Formula, Space group, Theory, Cell volume per atom [Å³/atom]
Ga₄TeSeS₂, "P3m1, No. 156", LDA, 23.4